Crystal; Space group; System; Functional; Result
Cs₂Hg₃Ge₂S₈; P-1, No. 2; -; PET-OMAD-S (machine-learned potential); atomic volume 27.8 Å3/atom
In₅N₂As₂Sb; Cm, No. 8; -; DFT (r2SCAN); shortest interatomic distance 2.176 Å
ordered BaSe₀.₅Te₀.₅; R-3m, No. 166; Bi dopant on a Te site, 1 out of 7; HSEsol; "total spin magnetic moment of the cell 1 Bohr magnetons; maximum site-projected spin moment 0.340 Bohr magnetons"
Ti₄CoZn₃(110); P4/mmm, No. 123; 4.3 Å thick film; DFT-PBEsol; E_vac − EF 4.38 eV
Ba₆Ga₂O; P2₁/c, No. 14; Cs dopant on a Ba site (site 1 of 3), 1 out of 24; DFT (r2SCAN); density of electronic states g(E) within roughly 0.4 eV on either side of the Fermi level 0.886 states/eV per atom
nickel germanide (NiGe); P6/mmm, No. 191; (10-10) surface, 10.0 Å thick film; DFT (r2SCAN); E_vac − EF 4.68 eV
Nb₄GeSe₈; C2/m, No. 12; -; rVV10; formation energy -0.73 eV atom⁻¹
GeSi₂(110); I4₁/amd, No. 141; H-terminated 12.4 Å slab; DFT (LDA); conduction band minimum below the vacuum level 3.75 eV
PdNi₄Cu₄; I4/mmm, No. 139; -; DFT-PBEsol; compression modulus 196 GPa
LaIr₂Ge₂(100); P4/nmm, No. 129; 4.3 Å thick film; optB88-vdW; density of electronic states g(E) within roughly 0.2 eV on either side of the Fermi level 0.489 states/eV per atom
Cd3HgMg4S2Se6; Cm; -; DFT (r2SCAN); "directionally averaged hole effective mass (harmonic mean) 0.392 m_e; E_mix (ref. Cd₂Mg₂SSe₃ and Hg₂Mg₂SSe₃, both P3m1) -2.871 meV per atom"
Li₂NiO₃(010); C2/m, No. 12; 4.2 Å thick film; PBEsol+SOC; "maximum site-projected spin moment 0.928 Bohr magnetons; largest magnitude of the atomic orbital moment μL 0.042 Bohr magnetons"